{"compound": "HO₂⁻-induced Ta–O scission in TaO(OH)₂-OTaO(OH)₂ (a cluster mimicking Ta₂O₅) in aqueous medium via a pathway that preserves the reagent's O–O bond", "system": "3 additional explicit water molecules, 1 M etchant, pathway in which the metal first binds the incoming group", "method": "PBE0-D3(BJ)/SMD//B3LYP-D4", "remark": "this method missed its lab check; the metal has fewer neighbors than in many solids, so may react far more easily than its film; the metal may hold too few waters; ωB97M-V's barriers on metals are below measured ones; forms with a further bridge, which can be much lower, were left out", "Gibbs energy of activation at 25 °C taken as the largest increase from the reactants or any preceding minimum [kJ/mol]": 64.7}
{"compound": "Ge-H bond oxidation by H₂O₂ with HF in aqueous solution, Ge(SiH₃)₃-H cluster model of SiGe", "system": "3 extra explicit H2O, preassociated etchant at 1 mol/L, concerted oxidation", "method": "PBE0-D3(BJ)/SMD//B3LYP-D4", "remark": "this method missed its lab check; B3LYP-D4 and ωB97M-V disagree, so the saddle may be misplaced; ωB97M-V's barriers for Ge and SiGe are far above those from measured etch rates", "Gibbs energy of activation at 25 °C taken as the largest increase from the reactants or any preceding minimum [kJ/mol]": 114.5, "log10(k_Eyring/s⁻¹) per bond at 25 °C with 1 mol/L pre-associated etchant": -7.3}
{"compound": "aqueous cleavage of the Si-Si bond of SiF₂-Si on an edge of a ten-atom silicon cage capped with H, as on a (100) face (a cluster model of silicon), by HF with H₃O⁺", "system": "associative route in 1 M pre-associated etchant with 3 extra explicit solvent waters, an alternative to the lowest-lying route located", "method": "LC-ωPBE-D3(BJ)/SMD//B3LYP-D4", "remark": "this method missed its lab check", "Gibbs energy of activation at 25 °C taken as the largest increase from the reactants or any preceding minimum [kJ/mol]": 117.3}
{"compound": "cleavage of the Si-N bond in Si(NH₂)₃-NH₂ (Si3N4 cluster model) by aqueous HF in the presence of H₃PO₄", "system": "second alternative pathway (not the lowest found), associative, +3 explicit H2O, 1 M etchant preassociated", "method": "PBE0-D3(BJ)/SMD//B3LYP-D4", "remark": "this method missed its lab check; rough, as a constrained structure stands in for a saddle; ωB97M-V's Si-N barriers are far below those from measured etch rates", "Gibbs energy of activation at 25 °C taken as the largest increase from the reactants or any preceding minimum [kJ/mol]": 49.1}
{"compound": "Sn(OH)₃–OSn(OH)₃ + H2O (aqueous Sn–O cleavage, SnO₂ cluster model)", "system": "6 extra explicit H2O, pure water, hydrolysis reaction", "method": "PBE0-D3(BJ)/SMD//B3LYP-D4", "remark": "this method missed its lab check; a structure keeps a stray imaginary mode; the metal has fewer neighbors than in many solids, so may react far more easily than its film; the metal may hold too few waters; ωB97M-V's barriers on metals are below measured ones; forms with a further bridge, which can be much lower, were left out", "Gibbs energy of activation at 25 °C taken as the largest increase from the reactants or any preceding minimum [kJ/mol]": 51.3, "log10 of the Eyring rate constant per bond (s⁻¹) in pure water at 25 °C": 3.8}
{"compound": "HF-mediated hydrolytic cleavage of the Si–Cl bond of SiCl₂(OH)-Cl in water", "system": "associative attack at 1 molar etchant, with 3 more water molecules included explicitly", "method": "ωB97M-V/SMD//B3LYP-D4", "remark": "this method missed its lab check; another of the molecules may react from a side branch more easily", "Gibbs energy of activation at 25 °C taken as the largest increase from the reactants or any preceding minimum [kJ/mol]": 47.6, "log10 of the pseudo-first-order Eyring rate constant per bond in s⁻¹ at 25 °C and 1 mol/L etchant": 4.4}
{"compound": "the aqueous cleavage of the Si-O bond of SiF3-OSi(OSiH3)3 (a cluster model of SiO2) by water (helped by H3PO4)", "system": "3 further explicit waters, etchant at 1 mol/L, associative path", "method": "LC-ωPBE-D3(BJ)/SMD//B3LYP-D4", "remark": "this method missed its lab check", "Gibbs energy of activation at 25 °C taken as the largest increase from the reactants or any preceding minimum [kJ/mol]": 34.0, "log10 of the pseudo-first-order Eyring rate constant per bond in s⁻¹ at 25 °C and 1 mol/L etchant": 6.8}
{"compound": "the aqueous cleavage of the Ge-O bond of Ge(OH)3-OH by water", "system": "3 further explicit waters, in pure water, an alternative to the lowest path found, associative path", "method": "LC-ωPBE-D3(BJ)/SMD//B3LYP-D4", "remark": "this method missed its lab check", "Gibbs energy of activation at 25 °C taken as the largest increase from the reactants or any preceding minimum [kJ/mol]": 64.5}